rev-vdW-DF2 predicts that RhCl adsorbed on Rh(111) precovered with 4.0 CO per nm² (1.01 nm² cell) (remark: this method missed its lab check on clean surfaces) has a formation energy (against Rh(s), HCl(g) and H2(g)) of 0.08 eV and a change in adsorption energy from the clean surface (positive if weaker) of -0.15 eV.

HISS gives interstitial O near the interface of amorphous Al2O3 on amorphous InGaZn4O7 (7.0 Å into the amorphous InGaZn4O7 from interface 2, bonded to 1 In + 3 Zn at charge +2, bonded to 1 Ga + 2 In + 1 Zn at charge -2, Fermi level at the VBM of amorphous InGaZn4O7, against O2 molecules) (remark: one site in one model; the defect moves or rebonds away from this site; not converged with the cell's size; not checked against measurements) a formation energy (charge -2) of 4.59 eV.

HISS gives oxygen interstitial defect in a-In-Zn-O, In/Zn = 1/3 (at a site where it rests at charge 0 as a peroxide ion, with O bonded to Zn at 1.95 Å, In at 2.21 Å, and O bonded to Zn at 1.95 Å, Zn at 2.06 Å, Fermi level at the conduction band minimum, against ½O2) (remark: a learned potential made the glass; not checked against measurements, and a related check on crystals missed; a single hole may be bound too weakly; one site in one model; includes a lasting rearrangement of the glass) a formation energy (charge -1) of 0.56 eV.

rev-vdW-DF2 gives Ru(C2H4)Cp(CO)2 adsorbed on Ru(0001) (remark: this method missed its lab check) a formation energy (against Ru(s), CH4(g), H2O(g) and H2(g)) of 7.47 eV.

DFT (r2SCAN) predicts that interstitially incorporated C close to where the SiO<sub>2</sub> film meets the 4H-SiC(1-100) substrate (1.1 Å into the amorphous SiO2 from interface 1, bonded to 1 C + 1 O at charge +2, bonded to 1 O + 2 Si at charge -2, Fermi level at the VBM of 4H-SiC, against graphite) (remark: one site in one model; includes a wider rearrangement of the stack; the defect moves or rebonds away from this site; not checked against measurements) has a formation energy (charge +2) of 1.99 eV and a formation energy (charge -2) of 8.83 eV.

optB88-vdW//rev-vdW-DF2 gives the RhF<sub>2</sub> adsorbate on the Al/Rh-terminated RhAl(110) facet (remark: the same calculation in rev-vdW-DF2 missed its lab check) a formation energy (against Rh(s), HF(g) and H2(g)) of -0.55 eV.

optB88-vdW//rev-vdW-DF2 gives Ti(CH3CH(CH3)O)(CH3C(CH3)O) adsorbed on Si-terminated C49-TiSi2(021) (axes a < c < b) (remark: the same calculation in rev-vdW-DF2 missed its lab check; the surface itself rearranges) a formation energy (against Ti(s), CH4(g), H2O(g) and H2(g)) of 0.07 eV.

rev-vdW-DF2 predicts that adsorbed CH<sub>2</sub>N on Al-terminated RuAl(100) (remark: this method missed its lab check) has a formation energy (against CH4(g), NH3(g) and H2(g)) of 1.14 eV.

HSE06 (relaxed in HSE06) predicts that one excess H2O in molecular or dissociated (2 OH) form in a-InGaZnO<sub>4</sub> with its density lowered to 5.53 g/cm³ (at a site beside a void where it rests at charge 0 as two hydroxyls, with O bonded to Ga at 1.97 Å, Zn at 2.01 Å, and O bonded to Ga at 1.90 Å, Ga at 1.91 Å, Fermi level at the conduction band minimum, against water vapour) (remark: a learned potential made the glass; not checked against measurements, and a related check on crystals missed; without dispersion; one site in one model; includes a lasting rearrangement of the glass) has a formation energy (charge 0) of -0.84 eV.

optB88-vdW//rev-vdW-DF2 gives CH3CH2CH adsorbed on Co(0001) (remark: the same calculation in rev-vdW-DF2 missed its lab check) a formation energy (against CH4(g) and H2(g)) of 1.94 eV.

RPBE//rev-vdW-DF2 predicts that adsorbed CHNH on Mo(110) (remark: the same calculation in rev-vdW-DF2 missed its lab check) has a formation energy (against CH4(g), NH3(g) and H2(g)) of 0.69 eV.

DD-PBE0 gives oxygen interstitial defect in a-In-Zn-O, In/Zn = 1/5 (at a site where it rests at charge 0 as a peroxide ion, with O bonded to Zn at 1.96 Å, Zn at 2.01 Å, Zn at 2.17 Å, and O bonded to Zn at 2.05 Å, In at 2.20 Å, Fermi level at the conduction band minimum, against ½O2) (remark: a learned potential made the glass; not checked against measurements, and a related check on crystals missed; a single hole may be bound too weakly; one site in one model; a lower form of another sort isn't counted) a formation energy (charge -1) of 0.69 eV.

rev-vdW-DF2 gives adsorbed Al(N(CH<sub>3</sub>)<sub>2</sub>)I on Al<sub>3</sub>Sc(111) with mixed Al/Sc termination (remark: this method missed its lab check) a formation energy (against Al(s), CH4(g), NH3(g), HI(g) and H2(g)) of -0.90 eV.

HSE06 (relaxed in HSE06) predicts that Cl at an interstitial site in amorphous In-Ga-Zn oxide (In:Ga:Zn = 1:3:6 at. ratio) (relative to ½Cl<sub>2</sub> with E<sub>F</sub> at the conduction band minimum, for a site whose q = -1 configuration is chloride, Cl bridging two Zn atoms at 2.28 and 2.34 Å) (remark: a learned potential made the glass; not checked against measurements; one site in one model) has a formation energy (charge -1) of -0.89 eV.

rev-vdW-DF2 gives Si(CH3)(N(C(CH3)(NCH(CH3)2))(CH(CH3)2)) adsorbed on Cu(111) (remark: this method missed its lab check) a formation energy (against CH4(g), SiH4(g), NH3(g) and H2(g)) of 5.80 eV.

r2SCAN+rVV10//rev-vdW-DF2 gives adsorbed CH<sub>3</sub>CHCH on Ir(111) (remark: the same calculation in rev-vdW-DF2 missed its lab check; some starts fell apart, so it may be short-lived) a formation energy (against CH4(g) and H2(g)) of 1.89 eV.